First-principles data

HfO2/GaAs(110), As atom (bonded to 3 Ga at 2.42 to 2.49 Å and 2 Hf at 2.85 Å; 1.3 Å into the GaAs from the interface) in a stack
functional: HSE
remark: one small model of the interface
IAO partial charge on As in the ground state: -0.39 e

Al2O3 on GaAs(001) (As-term.), As atom (bonded to 1 Al at 2.41 Å, 2 Ga at 2.51 to 2.53 Å and 1 As at 2.53 Å; 1.1 Å into the GaAs from the interface) in a stack
functional: HSE
remark: one small model of the interface
IAO partial charge on As in the ground state: -0.12 e

Al2O3 on In0.5Ga0.5As(001) (As-term.), As atom (bonded to 1 Ga at 2.47 Å, 1 As at 2.49 Å and 1 In at 2.65 Å; 2.3 Å from the defect's centre; 1.0 Å into the In0.5Ga0.5As from the interface) at a regular As-As bond with added H (charge +1; 1.4 Å into the In0.5Ga0.5As from the interface) in a stack
functional: HSE
remark: one small model of the interface; the alloy is an ordered stand-in
IAO partial charge on As in the ground state: -0.14 e

pseudomorphic Al0.25Ga0.75As on GaAs(001), As atom (bonded to 1 Al at 2.45 Å and 3 Ga at 2.46 Å; 7.8 Å into the Al0.25Ga0.75As from the interface) in a stack
functional: HSE
remark: one small model of the interface; the alloy is an ordered stand-in
IAO partial charge on As in the ground state: -0.14 e

HfO2 on InAs(001) (In-term.), As atom (bonded to 4 In at 2.63 to 2.65 Å; 8.2 Å into the InAs from the interface) in a stack
functional: HSE
remark: one small model of the interface
IAO partial charge on As in the ground state: -0.26 e